Computed values

We ran RPBE ΔSCF on r2SCAN+rVV10 geometries on a C atom (bonded to O and 2 C, and to Cu of the surface; C-O 1.31 Å, C-C 1.40 to 1.53 Å, C-surface Cu 2.36 Å) of intact adsorbed hexafluoroacetylacetone (enol) on Cu(111) (clean surface) (adsorbed at a surface density of 1.14 × 10¹⁴ per cm²) (remark: not checked against measurements) and found that its core-level C 1s binding-energy shift (relative to C bonded to O and 2 C in gaseous Hhfac, 1.23, 1.43 and 1.54 Å from its heavy neighbours, after adding the adsorbate-free surface's work function) is -3.87 eV.
When an isolated Ta adatom on clean m-HfO2(-111) (prior to any reaction with the substrate) is calculated with rev-vdW-DF2 (remark: the same calculation in r2SCAN+rVV10 missed its lab check; rests on an intact structure that is metastable against reacting with the surface), the binding energy relative to the free atom (positive = bound) is 3.53 eV.
When the reaction O-H* + Ru(EtCp)2 → O-Ru(EtCp)* + EtCpH (Ru(EtCp)2 = bis(ethylcyclopentadienyl)ruthenium) at a full inhibitor layer of hexamethyldisilazane (bound by SiMe3(NHSiMe3) + H* → SiC3H9* + SiC3H11N; 2.8 per nm²), less one molecule per cell, on a-SiO2 slab with 4.1 surface OH per nm² (10 Pa gas pressure, 1.45 nm² cell) is calculated with transition-state theory on ωB97M-V//r2SCAN+rVV10 (remark: not checked against measurements; one patch of a glass that a learned potential made; the slab has a lower form; with estimated vibrations), the activation energy of the reaction from the adsorbed state, from the local Arrhenius slope at 250 °C is 2.57 eV, the log10 of the rate constant from the adsorbed state in s⁻¹ at 250 °C is -13.7, the decadic logarithm of the reverse reaction rate constant, k in s⁻¹, at 250 °C is 4.9, the Arrhenius activation energy for desorption of the gaseous product at 250 °C is 1.05 eV, the log10 of the desorption rate constant of the gaseous product in s⁻¹ at 250 °C is 7.6 and the log10 of the reaction probability per impingement at T = 250 °C is -25.0.
When a nearest-neighbor Al_{Si}–Pt_{Si} pair in diamond cubic silicon (charge 0, spin 1/2, about C1 symmetry, nucleus: Si with 4 Si at 2.34 to 2.35 Å, 6.12 Å from the atom with the most spin, mean of 2 alike) is calculated with PBEsol on HSE06 geometries, the N↑ − N↓ in the atom's Voronoi cell is 0.034 electrons.
We ran PBE0-D3(BJ)//ωB97X-D3(BJ) on gaseous VBr2⁺ (triplet, cation of: vanadium dibromide) (remark: the singlet is spin-contaminated, so the true gap is probably about twice this) and found that its singlet–triplet electronic energy gap (ES − ET) is 0.45 eV.
When the reaction cyclo[C(C(C)(CH))CHCHC(CH2)CHCH]* + O* → cyclo[C(C(C)2)CHCHC(CH2)CHCH]* + OH* on Ru(0001) is calculated with harmonic transition-state theory on RPBE//rev-vdW-DF2, the base-10 logarithm of the per-site forward rate constant in s⁻¹ at 200 °C and unit coverages is -2.0, the base-10 logarithm of the per-site forward rate constant in s⁻¹ at 300 °C and unit coverages is 0.7, the base-10 logarithm of the per-site forward rate constant in s⁻¹ at 400 °C and unit coverages is 2.6 and the lg(k_rev/s⁻¹) at 300 °C, site-normalised, unit coverages is 5.3.
We ran transition-state theory on r2SCAN+rVV10 on (cyclopentadienyl)tris(dimethylamido)hafnium adsorbed on a full inhibitor layer of 2,2,6,6-tetramethyl-3,5-heptanedione (enol) (bound by Hthd → C11H19O2* + ½ H2; 1.3 per nm²) on bare W(110) slab (10 Pa gas pressure, 1.48 nm² cell) (remark: not checked against measurements; with estimated vibrations) and found that its base-10 logarithm of the equilibrium fractional coverage of the intact adsorbate at 250 °C, without reactions is -8.6.
We ran r2SCAN ΔSCF on r2SCAN+rVV10 geometries on a Cl atom (in BCl2; bonded to B, and to Ru of the surface; one of 2 alike) of reacted BCl3 (split into BCl2 (on Ru) and Cl (on Al and Ru)) on bare RuAl (110) substrate (adsorbed at a surface density of 1.00 × 10¹⁴ per cm²) (remark: not checked against measurements; other products may be lower) and found that its Cl 2p3/2 binding energy shift relative to Cl bonded to B in gas-phase BCl3 (work function of the adsorbate-free surface added) is -2.92 eV, its Cl 2p3/2 binding-energy shift excluding final-state relaxation, relative to Cl bound to B in gaseous BCl3 and aligned to the vacuum level by adding the adsorbate-free work function is 0.23 eV and its final-state relaxation contribution to the Cl 2p3/2 chemical shift from chlorine bonded to boron in the free BCl3 molecule, vacuum-referenced by adding the adsorbate-free surface's work function is -3.15 eV.